First-principles data

At the DFT (PBEsol) level, TiN metal gate on 1.9 nm HfO2 over a 0.7 nm SiO2 interfacial layer (3 N incorporated in the O plane, 2 Al and 2 Ga in the contact plane) shows a work of separation of 6.14 J/m².